Calculations on tetragonal Cu8Ru (space group No. 139) (6 GPa) with r2SCAN meta-GGA (remark: without LO-TO splitting) yield a top optical phonon of 253 cm⁻¹. With PBE0, we obtain for orthorhombic SiH3I (space group No. 36) (4 GPa) a theoretical band gap of 5.03 eV.